{"formula": "subsurface interstitial H under the Ru/Si-terminated CsCl-type RuSi(110) surface", "case": "H: 1.4 at./nm², strongest-binding site ≤ 2.15 Å deep", "xc": "RPBE on rescaled rev-vdW-DF2 geometries", "remark": "the same calculation in rev-vdW-DF2 missed its lab check on pure metals", "absorption energy of H relative to ½ H2(g) (negative = exothermic) [eV]": 1.01, "E − E(H on surface) [eV]": 1.11}